Simulation summary

According to DFT (r2SCAN), a neutral Si-on-Pt antisite (3-fold site) in Sr2Pt4Si3 (space group C2) (relative to the pure elements, supercell of 36 atoms) has an energy of formation of 1.40 eV. According to DFT (r2SCAN), the neutral O self-interstitial in Ba2TiRuO6 (space group I4/mmm) (relative to the pure elements, supercell of 30 atoms) has an energy of formation of 2.24 eV. At the r²SCAN+D3(BJ)-ATM level, a neutral Ca interstitial in CaHfAg2Sb4 (space group P4mm) (32-atom cell, from the pure elements) (remark: doubtful: it includes the strain energy of another functional's geometry) shows an energy of formation of 0.90 eV. At the r²SCAN+SOC level, a neutral Ir vacancy in Mg2IrAl3 (space group R-3m) (relative to the pure elements, supercell of 24 atoms) (remark: doubtful: it includes the strain energy of another functional's geometry) shows an energy of formation of 2.61 eV. According to PET-OMAD-S (machine-learned potential), a neutral Pd vacancy (next to 1 Ge and 11 Pd) in Pd8Ge (space group I4/mmm) (Pd-rich limit, 27-atom supercell) has an energy of formation of 1.40 eV. At the r²SCAN+D3(BJ) level, a neutral Sn-on-Ti antisite in TiSnSe2Te2 (space group P2/m) (relative to the pure elements, supercell of 24 atoms) shows an energy of formation of 2.32 eV. At the PET-OMAD-S (machine-learned potential) level, a neutral Ir-on-Ge antisite (4-fold site) in La2Ir4RhGe3 (space group P-4m2) (relative to the pure elements, supercell of 30 atoms) shows an energy of formation of 1.73 eV. According to DFT (r2SCAN), the neutral Pd self-interstitial in Pd2SnSe3 (space group P-3) (relative to the pure elements, supercell of 36 atoms) has an energy of formation of -0.58 eV. According to r²SCAN+rVV10, a neutral S-on-Se antisite in ordered Rb2S0.5Se0.5 (space group P4/mmm) (relative to the pure elements, supercell of 48 atoms) has an energy of formation of -0.02 eV. According to optPBE-vdW, a neutral Pd vacancy (site 1 of 5) in TiPd14Sn (space group P4/mmm) (relative to the pure elements, supercell of 32 atoms) (remark: doubtful: it includes the strain energy of another functional's geometry) has an energy of formation of 1.20 eV. According to r²SCAN+SOC, a neutral W-on-Ti antisite in Ti2WAl (space group P4/mmm) (relative to the pure elements, supercell of 32 atoms) has an energy of formation of 0.52 eV. According to DFT (PBEsol), a neutral Pd-on-Hf antisite in MgHf2Pd9 (space group P4/mmm) (relative to the pure elements, supercell of 24 atoms) has an energy of formation of 3.99 eV.